Q: What does PBE0-D3(BJ)//ωB97X-D3(BJ) give for As–Br bond scission on electron attachment to gas-phase AsBr giving As⁻ and neutral Br (remark: not checked against measurements)?
A: The thermochemical onset at 0 K is 1.95 eV.

Task: estimate the r²SCAN+rVV10 result for Hf0.5Zr0.5O2:Ga (Pca2₁, 6.25% cation-site substitution, 1.56% of O sites vacant for charge balance) (unstressed, one Hf15Zr15Ga2O63 SQS, uniform polarization inversion, SA-type oxygen displacement across the cation planes, Pbcm structure on the path) (remark: this method missed its lab check; real films switch at far lower fields).
Answer: homogeneous-switching coercive field from the path's steepest slope, forward 16.3 MV/cm and backward-switching intrinsic Ec, from the steepest gradient of the energy–polarization path 14.6 MV/cm

Task: estimate the r²SCAN+rVV10 result for the reaction SiCl2(g) + Cl* → SiCl3* (insertion in a surface bond) at a surface Ge atom on chlorine-terminated Ge(110) surface (surface cell area 1.36 nm²) (remark: includes the strain of a crowded layer).
Answer: zero-point vibrational energy (ZPVE) correction to the barrier height, measured from the adsorbed state 0.01 eV, ZPE correction to the transition state energy, referenced to the separated reactants 0.02 eV, change in zero-point energy on adsorption, before reaction 0.01 eV and zero-point energy correction to the reaction energy from the separated reactants to the product 0.06 eV

Q: What does HSE06 ΔSCF on r²SCAN geometries give for a Ga atom (neighbours O at 1.82, 1.82, 1.84 and 1.88 Å; nearest metal Zn at 3.15 Å) in amorphous phase of In-Ga-Zn-O with 5:1:6 cation stoichiometry (quenched structure 4, no defects) (remark: not checked against measurements; a learned potential made the glass)?
A: The Ga 2p binding energy relative to the average for gallium in the defect-free film is 0.05 eV.